formula	space group	system	method	remark	result
Al2O3	R-3c	(01-11) cleavage, corundum-type structure, a corrugated cut whose sides interlock by 0.44 Å, with O outermost on both sides	DFT (r2SCAN)	not checked against measurements; this cut was chosen for its relaxed work, and a flat one may break fewer bonds	unrelaxed cleavage energy (total for both faces) 6.66 J m⁻²; peak tensile stress in unrelaxed cleavage 49.4 GPa; crack opening at the maximum of the traction–separation curve 0.45 Å; ideal work of separation per severed bond (no relaxation) 1.92 eV
TaN	Fm-3m	cleavage on the (111) plane, cut between atomic planes 1.27 Å apart, with Ta outermost on one side and N on the other	PBEsol on rescaled r²SCAN geometries	not checked against measurements; in r2SCAN the structure is unstable, or nearly so, even before it's strained; the slab has begun to turn into another phase	unrelaxed cleavage energy (total for both faces) 6.29 J m⁻²
VN	Fm-3m	(110) cleavage, cut between atomic planes 1.45 Å apart, with V and N outermost on both sides	DFT (r2SCAN)	not checked against measurements; a lower magnetic state may have been missed; in r2SCAN the structure is unstable, or nearly so, even before it's strained; r2SCAN probably overstates the clean faces' magnetism	unrelaxed cleavage energy (total for both faces) 5.81 J m⁻²; ideal work of separation per severed bond (no relaxation) 1.08 eV